Density: calculated and measured

Li2Ni2Mo3O12 (Pnma): calculated: r²SCAN+U 4.42 g/cm³ | lab: 4.36 g/cm³ (single crystal)
Pb10ZnCr6Si2O32F2 (P-1): calculated: r2SCAN 6.44 g/cm³ | lab: 6.42 g/cm³ (hemihedrite, single crystal, directly measured); 6.43 g/cm³ (hemihedrite, single crystal, X-ray diffraction)
α-FeSi2: calculated: PBEsol 5.075 g/cm³; r2SCAN 5.06 g/cm³; PBE 4.953 g/cm³; OFR2 5.07 g/cm³; r²SCAN+rVV10 5.09 g/cm³ | lab: 4.74 g/cm³ (tetragonal, 298 K)
HgS (P3121): calculated: HSE06 7.08 g/cm³; PBE 8.718 g/cm³; PBEsol 9.38 g/cm³; r²SCAN+D3(BJ) 9.177 g/cm³ | lab: 8.1 g/cm³ (trigonal, red, 293 K); 8.176 g/cm³ (cinnabar); 8.18 g/cm³ (cinnabar (α, hexagonal))
Na2CrO4 (Cmcm): calculated: r2SCAN 2.84 g/cm³; r²SCAN+rVV10 2.9 g/cm³; PBEsol 2.806 g/cm³; r²SCAN+U 2.84 g/cm³ | lab: 2.72 g/cm³
Cr23C6 (Fm-3m): calculated: PBEsol 7.42 g/cm³; r2SCAN 6.85 g/cm³ | lab: 6.97 g/cm³ (cubic); 6.75 g/cm³ (complex fcc)
Na4Zr2TiO4(CO3)4 (C2/c): calculated: r2SCAN 3.46 g/cm³ | lab: 3.36 g/cm³ (sabinaite)
beta-BaB2O4: calculated: r²SCAN+rVV10 3.92 g/cm³; r2SCAN 3.83 g/cm³; HSE06 3.77 g/cm³ | lab: 3.85 g/cm³ (β, single crystal); 3.84 g/cm³ (β, single crystal); 3.849 g/cm³ (β)